Computed values

Q: What does transition-state theory on rev-vdW-DF2//r2SCAN+rVV10 give for H2 adsorbed on non-crystalline Al$_{2}$O$_{3}$ with 7.2 OH nm⁻², on which O-H* + MoOCl$_{4}$ → O-MoOCl$_{3}$* + HCl has taken place (A = 1.11 nm², P = 10 Pa) (remark: not checked against measurements; one patch of a glass that a learned potential made; the slab has a lower form)?
A: The log10 θ$_{mol}$,eq (fractional, non-reactive) at 250 °C is -8.3.

Q: What does transition-state theory on r2SCAN+rVV10 give for tetrakis(ethylmethylamido)hafnium adsorbed on a full inhibitor layer of trimethoxy(propyl)silane (bound by Si(nPr)(OMe)3 + H* → SiC5H13O2* + CH4O; 2.8 per nm²), less one molecule per cell, on a-SiO$_{2}$ (4.1 OH/nm²) (A = 1.45 nm², P = 10 Pa) (remark: not checked against measurements; crowded by its periodic images; one patch of a glass that a learned potential made; the slab has a lower form; with estimated vibrations)?
A: The log10 θ$_{mol}$,eq (fractional, non-reactive) at 250 °C is -5.9.

Q: What does transition-state theory on r2SCAN+rVV10 give for H2O adsorbed on a full inhibitor layer of benzaldehyde (bound by benzaldehyde → C7H5O* + ½ H2; 2.0 per nm²) on clean (110) surface of tungsten (A = 1.48 nm², P = 10 Pa) (remark: this method missed its lab check on layers' densities and losses; includes a rearrangement of the surface)?
A: The log10 θ$_{mol}$,eq (fractional, non-reactive) at 250 °C is -7.3.

Q: What does transition-state theory on optB88-vdW//r2SCAN+rVV10 give for bis(ethylcyclopentadienyl)ruthenium adsorbed on a full inhibitor layer of 1-hexyne (bound by BuCCH → C6H9* + ½ H2; 6.3 per nm²) on clean (0001) surface of ruthenium (A = 1.57 nm², P = 10 Pa) (remark: not checked against measurements; with estimated vibrations)?
A: The log10 θ$_{mol}$,eq (fractional, non-reactive) at 250 °C is -7.6.

Task: estimate the transition-state theory on rev-vdW-DF2//r2SCAN+rVV10 result for bis(cyclopentadienyl)ruthenium adsorbed on a full inhibitor layer of acetylacetone (enol) (bound by Hacac + NH2* → C5H7O2* + NH3; 3.4 per nm²), less one molecule per cell, on amorphous Si$_{3}$N$_{4}$ film surface with NH$_{2}$ and NH site densities of 4.3 and 4.3 nm⁻², respectively (A = 1.16 nm², P = 10 Pa) (remark: not checked against measurements; one patch of a glass that a learned potential made; the slab has a lower form; with estimated vibrations).
Answer: log10 θ$_{mol}$,eq (fractional, non-reactive) at 250 °C -6.9

Q: What does transition-state theory on optB88-vdW//r2SCAN+rVV10 give for MoCl5 adsorbed on a full inhibitor layer of acetylacetone (enol) (bound by Hacac + OH* → C5H7O2* + H2O; 2.0 per nm²) on a-TiO$_{2}$ (4.1 OH/nm²) (A = 1.46 nm², P = 10 Pa) (remark: not checked against measurements; one patch of a glass that a learned potential made; with estimated vibrations)?
A: The log10 θ$_{mol}$,eq (fractional, non-reactive) at 400 °C is -5.3.

Q: What does transition-state theory on optB88-vdW//r2SCAN+rVV10 give for bis(ethylcyclopentadienyl)ruthenium adsorbed on a full inhibitor layer of HCOOH (bound by HCOOH → CHO2* + ½ H2; 5.6 per nm²) on pristine (100) surface of TiN (A = 1.78 nm², P = 10 Pa) (remark: not checked against measurements; with estimated vibrations)?
A: The log10 θ$_{mol}$,eq (fractional, non-reactive) at 250 °C is -5.5.

Q: What does transition-state theory on rev-vdW-DF2//r2SCAN+rVV10 give for HfI4 adsorbed on a full inhibitor layer of acetylacetone (enol) (bound by Hacac → C5H7O2* + ½ H2; 2.7 per nm²), less one molecule per cell, on bare Cu(111) (1.48 nm² cell, gas at 10 Pa) (remark: not checked against measurements; the inhibitors move aside, over an unknown barrier; with estimated vibrations)?
A: The log10 θ$_{mol}$,eq (fractional, non-reactive) at 250 °C is 0.0.